Calculated properties

Bi2Mg4O9 in P-3c1, no. 165 / r2SCAN / G: 77 GPa / Young's modulus: 195 GPa
MoIrSi in Pnma, no. 62, H_i center / r2SCAN / single-atom hydrogen binding energy in the host: -0.59 eV / ΔV_rel(H_i): 1.7 Å3 / change in the cell's net magnetic moment due to a single hydrogen interstitial: 0.23 Bohr magnetons
AgZn2AlSe4 in I-4, interstitial H / the study of a defect (r2SCAN, against HSE06's band edges) / formation energy of the defect with the Fermi level at mid-gap, under growth conditions that favour it: 1.69 eV
Ca3MnN3 in R-3, no. 148 / r2SCAN / ΔHf: -1.01 eV atom⁻¹
(11-20) In2Ta4O11 surface in R-3c, no. 167 / r2SCAN / surface energy per unit area: 0.79 J/m^2
In8CAs7S31F in P1, (111) surface / r2SCAN+rVV10 / surface energy per unit area: 0.43 J/m^2
ScAlO3 in R3c, neutral Sc vacancy, Sc-rich / r2SCAN / formation energy E_f: 13.77 eV
Na2Sr3(O2)4 in C2/m, no. 12 / HSE06 / calculated band gap: 4.56 eV